Crystal & Symmetry & Functional & Result \\
\hline
Ag₄CuCl₇ & Cm & r2SCAN+U+rVV10 & shortest Cu–Cl distance 2.27 Å; shortest Ag–Cl distance 2.48 Å \\
Rb₂LiGeI₅ & Cmc2₁ & r2SCAN+rVV10 & shortest Li–I distance 2.67 Å; shortest Ge–I distance 2.87 Å; shortest Rb–I distance 3.54 Å \\
Cs2LaPuSe4 & P2/m & r2SCAN+rVV10 & shortest Pu–Se distance 2.96 Å; shortest La–Se distance 3.02 Å; shortest Cs–Se distance 3.58 Å \\
C₁₄H₁₀BrMnN₂O₃S & P1̄ & r2SCAN+rVV10 & shortest Mn–Br distance 2.55 Å \\
Hf₆Cr₅Si₇ & Pnma & r2SCAN meta-GGA & shortest Cr–Si distance 2.38 Å; shortest Hf–Si distance 2.64 Å \\
Rb₂GeTeSeS & C2/m & r2SCAN+rVV10 & shortest Ge–Se distance 2.30 Å; shortest Ge–S distance 2.31 Å; shortest Ge–Te distance 2.52 Å; shortest Rb–Se distance 3.34 Å \\
LaAuSb₂ & I4/mmm & r2SCAN+rVV10 & shortest Au–Sb distance 2.84 Å; Sb–Sb nearest-neighbor distance 3.13 Å; shortest La–Sb distance 3.27 Å \\
Ca₃Ru & Pnma & r2SCAN meta-GGA & shortest Ca–Ru distance 2.85 Å \\
Y3Si4 & Cmcm & r2SCAN meta-GGA & Si–Si nearest-neighbor distance 2.44 Å; shortest Y–Si distance 2.92 Å \\
CsDyMgTe₃ & Cmcm & r2SCAN+rVV10 & shortest Mg–Te distance 2.75 Å; shortest Dy–Te distance 3.10 Å; shortest Cs–Te distance 3.81 Å \\
Co₃Al₂Si & P4/mmm & r2SCAN meta-GGA & shortest Co–Si distance 2.36 Å; shortest Co–Al distance 2.43 Å \\
lithium metaarsenate & C2/c & r2SCAN meta-GGA & shortest As–O distance 1.64 Å; shortest Li–O distance 1.93 Å \\
Hf₅ZrC₆ & C2/m & r2SCAN meta-GGA & shortest Hf–C distance 2.31 Å; shortest Zr–C distance 2.34 Å \\
Cs2SnI3Cl & Immm & r2SCAN+rVV10 & shortest Sn–Cl distance 2.76 Å; shortest Sn–I distance 3.05 Å; shortest Cs–I distance 3.79 Å \\
GaIrSe₃ & Pnma & r2SCAN meta-GGA & shortest Ga–Se distance 2.41 Å; shortest Ir–Se distance 2.50 Å \\
Y₂Ni₄AlGe₃ & P4̄m2 & r2SCAN meta-GGA & shortest Ni–Ge distance 2.33 Å; shortest Ni–Al distance 2.39 Å; shortest Y–Ge distance 3.06 Å \\
Ni6IrCu & P4/mmm & r2SCAN meta-GGA & shortest Ni–Cu distance 2.48 Å; Ni–Ni nearest-neighbor distance 2.48 Å; shortest Ni–Ir distance 2.52 Å \\
MnFe₆Co & R3̄m & r2SCAN meta-GGA & shortest Fe–Co distance 2.42 Å; Fe–Fe nearest-neighbor distance 2.45 Å; shortest Mn–Fe distance 2.52 Å \\
RbNaCa₂Nb₄O₁₃ & P4/mmm & r2SCAN meta-GGA & shortest Nb–O distance 1.77 Å; shortest Ca–O distance 2.52 Å; shortest Na–O distance 2.77 Å; shortest Rb–O distance 3.16 Å \\
Li₃CeBi₂Se₆ & C2/m & r2SCAN meta-GGA & shortest Li–Se distance 2.73 Å; shortest Bi–Se distance 2.93 Å; shortest Ce–Se distance 2.98 Å \\
K4PaO5 & P-1 & r2SCAN meta-GGA & shortest Pa–O distance 2.09 Å; shortest K–O distance 2.61 Å \\
CaFeOSe & Cmc2₁ & r2SCAN meta-GGA & shortest Fe–O distance 1.89 Å; shortest Ca–O distance 2.32 Å; shortest Fe–Se distance 2.57 Å \\
LaNiGeSi & Cmcm & r2SCAN meta-GGA & shortest Ni–Si distance 2.34 Å; shortest Ni–Ge distance 2.40 Å; shortest La–Si distance 3.15 Å \\
Cu3AuAl2 & C2/m & r2SCAN meta-GGA & Cu–Cu nearest-neighbor distance 2.45 Å; shortest Cu–Al distance 2.51 Å; shortest Au–Al distance 2.64 Å \\